Calculated properties

r²SCAN predicts that cotunnite hafnia has an rms vibrational amplitude of hafnium along a single axis at T = 298 K of 0.054 Å and an rms vibrational amplitude of oxygen along a single axis at T = 298 K of 0.069 Å.
r²SCAN gives MAB phase manganese aluminum boride an rms vibrational amplitude of manganese along a single axis at T = 298 K of 0.057 Å, an rms vibrational amplitude of aluminum along a single axis at T = 298 K of 0.066 Å and an rms vibrational amplitude of boron along a single axis at T = 298 K of 0.064 Å.
r2SCAN+rVV10 predicts that Sc3AsTe3 (P21/m) has an rms vibrational amplitude of scandium along a single axis at T = 298 K of 0.093 Å, an rms vibrational amplitude of arsenic along a single axis at T = 298 K of 0.080 Å and an rms vibrational amplitude of tellurium along a single axis at T = 298 K of 0.093 Å.
r2SCAN+rVV10 gives CaSr₂Se₃ (P-3m1, trigonal) an rms vibrational amplitude of strontium along a single axis at T = 298 K of 0.095 Å, an rms vibrational amplitude of calcium along a single axis at T = 298 K of 0.100 Å and an rms vibrational amplitude of selenium along a single axis at T = 298 K of 0.094 Å.
r²SCAN gives Al₂Ga₂La (I4/mmm, tetragonal) an rms vibrational amplitude of lanthanum along a single axis at T = 298 K of 0.085 Å, an rms vibrational amplitude of gallium along a single axis at T = 298 K of 0.093 Å and an rms vibrational amplitude of aluminum along a single axis at T = 298 K of 0.098 Å.
r²SCAN predicts that K₂TiI₆O₁₈ (R-3, rhombohedral) has an rms vibrational amplitude of potassium along a single axis at T = 298 K of 0.144 Å, an rms vibrational amplitude of titanium along a single axis at T = 298 K of 0.102 Å, an rms vibrational amplitude of iodine along a single axis at T = 298 K of 0.098 Å and an rms vibrational amplitude of oxygen along a single axis at T = 298 K of 0.127 Å.
r²SCAN gives β-calcium pentafluoroaluminate an rms vibrational amplitude of calcium along a single axis at T = 298 K of 0.084 Å, an rms vibrational amplitude of aluminum along a single axis at T = 298 K of 0.077 Å and an rms vibrational amplitude of fluorine along a single axis at T = 298 K of 0.118 Å.
r²SCAN predicts that SnCdF₆ (R-3, rhombohedral) has an rms vibrational amplitude of cadmium along a single axis at T = 298 K of 0.123 Å, an rms vibrational amplitude of tin along a single axis at T = 298 K of 0.111 Å and an rms vibrational amplitude of fluorine along a single axis at T = 298 K of 0.152 Å.
r²SCAN gives K₂CdC₂O₆ (R-3m, rhombohedral) an rms vibrational amplitude of potassium along a single axis at T = 298 K of 0.131 Å, an rms vibrational amplitude of cadmium along a single axis at T = 298 K of 0.104 Å, an rms vibrational amplitude of carbon along a single axis at T = 298 K of 0.103 Å and an rms vibrational amplitude of oxygen along a single axis at T = 298 K of 0.134 Å.
r²SCAN predicts that Ca3NF3 (Pm-3m) has an rms vibrational amplitude of calcium along a single axis at T = 298 K of 0.081 Å, an rms vibrational amplitude of nitrogen along a single axis at T = 298 K of 0.074 Å and an rms vibrational amplitude of fluorine along a single axis at T = 298 K of 0.110 Å.
r²SCAN predicts that B-vanadium(V) oxide (C2/c, monoclinic) has an rms vibrational amplitude of vanadium along a single axis at T = 298 K of 0.063 Å and an rms vibrational amplitude of oxygen along a single axis at T = 298 K of 0.078 Å.
r2SCAN+rVV10 predicts that PH4Br (P4/nmm) has an rms vibrational amplitude of phosphorus along a single axis at T = 298 K of 0.150 Å, an rms vibrational amplitude of hydrogen along a single axis at T = 298 K of 0.210 Å and an rms vibrational amplitude of bromine along a single axis at T = 298 K of 0.147 Å.
r2SCAN+U predicts that orthorhombic YFeO3 (Pnma) has an rms vibrational amplitude of yttrium along a single axis at T = 298 K of 0.069 Å, an rms vibrational amplitude of iron along a single axis at T = 298 K of 0.062 Å and an rms vibrational amplitude of oxygen along a single axis at T = 298 K of 0.075 Å.
r²SCAN predicts that strontium tetraborate (Pmn2₁, orthorhombic) has an rms vibrational amplitude of strontium along a single axis at T = 298 K of 0.077 Å, an rms vibrational amplitude of boron along a single axis at T = 298 K of 0.058 Å and an rms vibrational amplitude of oxygen along a single axis at T = 298 K of 0.062 Å.
r²SCAN predicts that SmCo3Ga2 (P6/mmm) has an rms vibrational amplitude of samarium along a single axis at T = 298 K of 0.085 Å, an rms vibrational amplitude of cobalt along a single axis at T = 298 K of 0.080 Å and an rms vibrational amplitude of gallium along a single axis at T = 298 K of 0.082 Å.
r2SCAN+rVV10 gives AlGaBaS₄ (P4/nbm, tetragonal) an rms vibrational amplitude of barium along a single axis at T = 298 K of 0.116 Å, an rms vibrational amplitude of gallium along a single axis at T = 298 K of 0.103 Å, an rms vibrational amplitude of aluminum along a single axis at T = 298 K of 0.100 Å and an rms vibrational amplitude of sulfur along a single axis at T = 298 K of 0.106 Å.